Simulation summary

[hybrid DFT (HSE06)] Rb2HfS3 (space group C2/m): calculated band gap = 3.01 eV
[hybrid DFT (HSE06)] Be3(SO4)2Cl2 (space group I-4): calculated band gap = 8.25 eV
[HSEsol] PdBe2S3 (space group P4_2/mmc): calculated band gap = 2.48 eV
[hybrid DFT (HSE06)] ZnBaAsF (space group P4/nmm): calculated band gap = 1.00 eV
[hybrid DFT (HSE06)] ZnGeF6 (space group Pnn2): calculated band gap = 7.49 eV
[DFT (r2SCAN)] B2 CdY: calculated band gap = 0.00 eV
[hybrid DFT (HSE06)] Bi2O2S (bismuth oxysulfide) (space group Pnnm): calculated band gap = 1.58 eV
[DFT (r2SCAN)] LiNaB2O4 (space group P2_1): calculated band gap = 5.10 eV
[hybrid DFT (HSE06)] Si4ON4 (space group Pmm2): calculated band gap = 3.48 eV
[r2SCAN+U] Ag3NaKF5 (space group R3m): calculated band gap = 1.15 eV
[hybrid DFT (HSE06)] RbEuBr3 (space group Pnma): calculated band gap = 3.27 eV
[GW (G₀W₀@r2SCAN)] SrSiS3 (space group P2_12_12_1), start: r²SCAN: calculated band gap = 5.00 eV
[hybrid DFT (HSE06)] ScCu5S4 (space group P2/m): calculated band gap = 1.75 eV
[hybrid DFT (HSE06)] Lu3O4Cl (space group Cm): calculated band gap = 5.34 eV
[hybrid DFT (HSE06)] LaSiTe3 (space group R-3): calculated band gap = 1.66 eV
[PBE+U] MnCuK2F6 (space group P4/mbm): calculated band gap = 0.39 eV